First-principles data

non-crystalline In–Ga–Zn oxide with [In]:[Ga]:[Zn] = 2:1:3, Zn atom (neighbours O at 1.86, 1.86 and 1.98 Å; nearest metal Zn at 3.01 Å; 2.18 Å from the defect) at an O vacancy (charge +1; the missing O was bonded to 2 In, 1 Ga and 1 Zn; nearest metals In at 1.9 Å, Zn at 2.2 Å, Ga at 2.3 Å, In at 2.8 Å and Zn at 3.7 Å)
functional: r²SCAN
remark: a learned potential made the glass; this form is never the stable one in HSE06
s contribution to the local spin moment in the PAW sphere: 0.001 electrons
on-site p spin magnetisation within the PAW radius: 0.011 electrons
d-projected spin population within the atomic PAW sphere: 0.015 electrons

In2 Pt1 in Fm-3m, #225, r2SCAN structure
functional: r²SCAN
Fermi velocity averaged over the Fermi surface: 12.3 ×10⁵ m/s

gaseous SiOCl(OH), name: chloro(hydroxo)oxosilicon
functional: ωB97X-D3(BJ)
ZPE: 0.555 eV
lowest harmonic vibrational frequency: 256 cm⁻¹
harmonic wavenumber of the highest-frequency mode: 3876 cm⁻¹

non-crystalline In–Ga–Zn oxide with [In]:[Ga]:[Zn] = 10:1:1, O atom (bonded to 2 In and 1 Ga; 3.69 Å from the defect) at interstitial H (charge +1; as a hydroxyl; nearest metals Zn at 2.4 Å, In at 2.6 Å, Ga at 2.6 Å, In at 2.7 Å and In at 2.8 Å)
functional: r²SCAN
remark: such values missed their lab check; a learned potential made the glass
¹⁷O quadrupole coupling C_Q (eQV_zz/h): 4.34 MHz
η (EFG): 0.58

free pair of neutral germanium and rhodium atoms, lowest electronic state found, head-on collision, by centre-of-mass energy
functional: scalar-relativistic CCSD(T)
remark: not checked against measurements
minimum internuclear distance at a collision energy of 1 eV: 1.690 Å
minimum internuclear distance at a collision energy of 3 eV: 1.634 Å
minimum internuclear distance at a collision energy of 10 eV: 1.506 Å
minimum internuclear distance at a collision energy of 30 eV: 1.329 Å
minimum internuclear distance at a collision energy of 100 eV: 1.095 Å

interstitial H in amorphous In-Ga-Zn oxide (In:Ga:Zn = 5:1:6), 162-atom sample no. 1
functional: HISS + transition-state theory with r2SCAN prefactors
remark: a learned potential made the glass; the activation energy is too high, to judge by measurements; the highest saddle's energy is only estimated
log10(D [cm²/s]) (q = +1, T = 100 °C): -16.0
log10(D [cm²/s]) (q = +1, T = 200 °C): -12.9
log10(D [cm²/s]) (q = +1, T = 300 °C): -10.9
log10(D [cm²/s]) (q = +1, T = 400 °C): -9.5

gaseous As(SiH3), name: (silyl)arsenic
functional: ωB97M-V//ωB97X-D3(BJ)
remark: not checked against measurements
vertical ionisation energy (VIE): 9.06 eV
first adiabatic ionization energy (cation relaxes to a rearranged structure): 8.22 eV
VEA: 1.43 eV
adiabatic electron affinity: 1.57 eV
E(neutral) − E(anion) at the anion's equilibrium geometry: 1.67 eV

InGaZnO4 (amorphous, low density, 5.24 g/cm³), H atom (of a hydroxyl; nearest O at 0.996 and 1.60 Å; its O has In at 2.02 Å (which has 4 O), In at 2.12 Å (5 O)) at interstitial H (charge +1; as a hydroxyl; nearest metals Zn at 2.4 Å, In at 2.5 Å, In at 2.7 Å, In at 2.7 Å and Zn at 3.6 Å)
functional: HSE06 on r2SCAN geometries
remark: such values missed their lab check, which had only other elements; a learned potential made the glass
C_Q(²H): 0.198 MHz
η (EFG): 0.11

zinc blende GaN with Nd on 16.7% of the cation sites, stress-free, one quasi-random Ga40Nd8N48 cell
functional: r2SCAN+rVV10
CN_eff(Ga): 4.0
average bond length of Ga: 1.963 Å
CN_eff(Nd): 4.0
average bond length of Nd: 2.295 Å
CN_eff(N): 3.6
average bond length of N: 1.980 Å

t-ZrO2 (110) slab in vacuum (P42/nmc, 4 cation layers), indexed on a 3.6 × 3.6 × 5.2 Å cell, bare, held to its symmetry
functional: one-shot HSE06 on r2SCAN+rVV10 orbitals and geometries
remark: not checked against measurements
bulk energy difference ΔE, parent phase minus monoclinic (P21/c) phase: 96.6 meV per cation

the reaction Al(C2H5)Br2* → Al(C2H5)Br* + Br* on Al-terminated Al3Ta(110)
functional: harmonic transition-state theory on r2SCAN+rVV10//rev-vdW-DF2
remark: the same calculation in rev-vdW-DF2 missed its lab check on barriers; no saddle was found on the path
log10 k_f(200 °C) in s⁻¹: 8.9
log10 k_f(300 °C) in s⁻¹: 9.8
log10 k_f(400 °C) in s⁻¹: 10.5
base-10 logarithm of the reactive sticking coefficient at 300 °C: 0.0

bare monoclinic-phase HfO2 (-111) substrate, C atom (bonded to 2 O and C, and to O of the surface) of intact adsorbed acetic acid, coverage 0.76 per nm²
functional: PBEsol ΔSCF on r2SCAN+rVV10 geometries
remark: not checked against measurements; at best metastable, as a reacted form is lower
C 1s binding energy minus that of C bonded to 2 O and C in gaseous AcOH: -0.88 eV